Computed values

formula & space group & case & theory & remark & result \\
\hline
diamond cubic Si & Fd-3m & Sc on Si's site, charge 0, spin 1/2, about Cs symmetry, nucleus: Si with 4 Si at 2.35 to 2.36 Å, 7.19 Å from the atom with the most spin & PBEsol on HSE06 geometries & sensitive to the k-mesh; the isotropic part lacks core polarization & isotropic hyperfine interaction with the ²⁹Si nucleus -3.04 MHz; ²⁹Si anisotropic hyperfine parameter b (with A∥ = a + 2b) -1.29 MHz \\
clean TiN(100) & - & reaction [C5H4N]* + Ru(tmm)(CO)3 → [C5H4N]Ru(tmm)(CO)2* + CO (Ru(tmm)(CO)3 = tricarbonyl(trimethylenemethane)ruthenium) at a full inhibitor layer of pyridine (bound by pyridine → C5H4N* + ½ H2; 4.5 per nm²), less one molecule per cell,, surface cell area 1.78 nm², p = 10 Pa & transition-state theory on rev-vdW-DF2//r2SCAN+rVV10 & not checked against measurements; from a constrained structure, not a true saddle; with estimated vibrations & base-10 logarithm of the unimolecular rate constant from the adsorbed state in s⁻¹ at 250 °C -34.7 \\
bare WC(0001), ending in W & - & reaction Ru(EtCp)2 → C14H17Ru* + H* (by C-H scission; Ru(EtCp)2 = bis(ethylcyclopentadienyl)ruthenium) at a full inhibitor layer of aniline (bound by aniline → C6H6N* + ½ H2; 3.4 per nm²), less one molecule per cell,, surface cell area 0.88 nm², p = 10 Pa & transition-state theory on optB88-vdW//r2SCAN+rVV10 & not checked against measurements; with estimated vibrations & lg(k$_{rev}$/s⁻¹), T = 250 °C 4.2; log10 of the reaction probability per impingement at T = 250 °C 0.0 \\
4H-SiC & P6$_{3}$mc, no. 186 & P–vacancy complex (P$_\text{C}$–V$_\text{C}$), lowest-energy configuration for each charge state & DFT-r2SCAN & not checked against measurements & ΔV$_{rel}$ (q = +1, E$_{F}$ = E$_{V}$) 9.6 Å³; V$_{rel}$ (q = +1, E$_{F}$ = CBM) 10.0 Å³; change in formation energy per unit tensile biaxial strain in the (001) plane for charge state +1 with the Fermi level at the valence band maximum -248 meV/%; strain sensitivity of the defect formation energy under [100] uniaxial tensile stress, signed minimum over orientations (q = +1, Fermi level at VBM) -148 meV/%; maximum strain derivative of the defect formation energy over orientations, uniaxial tension along [100], charge state +1, Fermi level at the VBM 0 meV/% \\
Si0.5Ge0.5(100)-(2×1), with one Cl on each dimer atom & - & reaction Si2H6 → SiH2(SiH3)* + H* (opening one of the surface's Si-Ge bonds), 1.22 nm² cell, gas at 10 Pa & transition-state theory on ωB97M-V//r2SCAN+rVV10 & r2SCAN+rVV10 missed its lab check on sticking probabilities; a lower path may exist; a lower, reacted state exists; one random arrangement of the alloy; with estimated vibrations & base-10 logarithm of the unimolecular rate constant from the adsorbed state in s⁻¹ at 250 °C -7.3 \\
non-crystalline GeS$_{2}$ & - & reaction S-S + HF → S-F + H-S of one molecule with one S-S bond, at one 2.02 Å bond picked for a low product and as typical, with the attacked S bonded to 1 S and 1 Ge, and the leaving S to 1 S and 1 Ge at an angle of 105° to the bond, at the transition state & r2SCAN+rVV10 & a learned potential made the glass & q$_{Bader}$(attacked S) 0.24 e; AIM charge on the departing sulfur atom -0.05 e; Bader charge of the molecule-derived F -0.62 e; Bader charge of the transferred hydrogen 0.05 e \\
bare β-Mo2N(001) & - & surface Mo atom (bonded to 2 N; 0.4 Å below the surface's top heavy atom; one of 8 alike) & r2SCAN ΔSCF on r2SCAN+rVV10 geometries & its lab check passed, but had no case like this; its calibration, in a metal, may not carry over & Mo 3d5/2 core-level binding energy relative to E$_{F}$ (calibrated against one experimental peak) 228.13 eV \\
bare tungsten(110) & - & reaction Hf(NMe2)4 → Hf(NMe2)3* + NMe2* (Hf(NMe2)4 = tetrakis(dimethylamido)hafnium) at a full inhibitor layer of butyl(dimethylamino)dimethylsilane (bound by SiMe2(nBu)(NMe2) → SiC8H20N* + ½ H2; 2.0 per nm²), surface cell area 1.48 nm², p = 10 Pa & transition-state theory on rev-vdW-DF2//r2SCAN+rVV10 & not checked against measurements; a product has no bond to the surface, and might desorb; the product can fall back, so it assumes a further step that takes 1 s; with estimated vibrations & base-10 logarithm of the per-site net rate in s⁻¹ at 150 °C, assuming no competing reactions -30.9; base-10 logarithm of the per-site net rate in s⁻¹ at 250 °C, assuming no competing reactions -28.2; base-10 logarithm of the per-site net rate in s⁻¹ at 350 °C, assuming no competing reactions -26.8 \\